* pristine (1̄11) facet of m-HfO₂, surface Hf atom (bonded to 6 O; 1.4 Å below the surface's top heavy atom; one of 9 alike): r2SCAN ΔSCF on r2SCAN+rVV10 geometries (remark: its lab check passed, but had no case like this; its calibration, in a metal, may not carry over; less sure for a transition metal in a compound) Hf 4f7/2 ionization potential (IP, relative to vacuum, aligned to one experimental line) 21.67 eV